compound; space group; theory; theoretical band gap [eV]
Rb₂PdUO₅; P4/mmm; hybrid DFT (HSE06); 2.4
Ni2PtP6; P21/c; hybrid DFT (HSE06); 0.0